Computed values

B3LYP-D4/C-PCM with 12 explicit outer waters predicts that aqueous-phase [B(H₂PO₄)₂(OH)(H₂O)] (tetrahedral, singlet, ligand bound by 2 phosphoryl O, protonated at phosphoryl O ×4; ligand, in any protonation state: phosphate) has an average bond distance between B and the phosphoryl O of the ligand of 1.484 Å, an average boron–hydroxide bond distance of 1.419 Å, a ⟨r(B–OH2)⟩ of 1.513 Å, a total number of HBs donated to the outer solvating waters of 4 and a n_HB accepted from outer-shell waters of 6.